DFT results

Calculations on an In atom (bonded to 5 O; 3.65 Å from the defect) at interstitial H (charge +1; as a hydroxyl; nearest metals In at 2.6 Å, Ga at 2.7 Å, Zn at 2.7 Å, Zn at 2.8 Å and Ga at 3.0 Å) in glassy InGaZnO₄ with LAK on r2SCAN geometries (remark: such values missed their lab check, which had only other elements; a learned potential made the glass; the sign means little, as η is near 1) yield a quadrupole coupling constant C_Q of ¹¹⁵In of -142 MHz.